compound	space group	case	functional	remark	result
Fr₂Na₃I₂Br₃	C2/m	-	r2SCAN	without LO-TO splitting	highest zone-center phonon frequency 173 cm-1
TaZrS3Te	P3m1	on the lattice of TaMoS3Te	HSE06+D3(BJ)	-	theoretical band gap 0.00 eV